DFT results

PtS (P42/mmc) by r2SCAN meta-GGA (remark: without LO-TO splitting) => highest Γ-point phonon frequency 473 cm-1
FeGa2 (No. 70) by HSE06 hybrid DFT => computed VBM–CBM gap 0.68 eV
palmierite-type barium orthovanadate, -1.5% biaxial strain in (0001), no Poisson relaxation by r2SCAN meta-GGA => wavenumber of the lowest-lying optical phonon at the Brillouin zone centre (negative if imaginary) 48.15 cm-1, ⟨ε∞⟩ 3.746, n_avg (long-wavelength limit, mean over directions) 1.935, optical birefringence (extraordinary minus ordinary) 0.011
In2Ga2Al3Sb7 (No. 160) by OFR2 (remark: doubtful: it includes the strain energy of another functional's geometry) => formation enthalpy -0.18 eV per atom